Computed values

| Formula | Symmetry | Case | Functional | Result |
|---|---|---|---|---|
| RuCoCu | - | (10-10) slab, with a thickness of about 9 Å | DFT (PBEsol) | lattice parameter along the a axis 2.575 Å; unit cell dimension b 12.42 Å; average distance from each atom to its closest neighbor 2.443 Å; thickness between the outermost atoms 7.882 Å |
| kesterite Cu2ZnSnSe4 | I-4, #82 | Te-on-Cu substitution (TeCu) (site 1 of 2), substituted fraction x = 1/8 | r2SCAN meta-GGA | lattice parameter along the a axis 5.739 Å; unit cell dimension c 11.57 Å; average bond length at the dopant site (4 nearest neighbors) 2.852 Å; atomic volume change ΔΩ/Ω0 3.075 % |
| Ti2IrAl3 | P63/mmc, #194 | - | r2SCAN meta-GGA | lattice parameter along the a axis 5.143 Å; unit cell dimension c 8.114 Å |
| Pb8S3SeTe4 | R-3m, #166 | - | r2SCAN meta-GGA | lattice parameter along the a axis 8.880 Å; unit cell dimension c 21.71 Å |